B3LYP-D4/C-PCM gives the intermediate in the aqueous oxidation of the In-As bond of In(OH)2(H2O)-AsH2 (a cluster model of InAs) by Br2 (3 further explicit waters, etchant at 1 mol/L, multistep oxidation; at this point: with the bond whole and no new group other than water on the metal after the oxidant has split) an In–As distance to the leaving group of 2.931 Å. B3LYP-D4/C-PCM gives the InAs model cluster InCl2(H2O)-AsH2 at the third transition state of its indium–arsenic bond cleavage by HCl in aqueous medium (3 further explicit waters, etchant at 1 mol/L, its parts already together, a path on which the metal first binds the new group; at this point: In-As breaks) (remark: the vibrations don't confirm a saddle) an In–As distance to the leaving group of 3.846 Å and a magnitude of the imaginary wavenumber of 25 1/cm.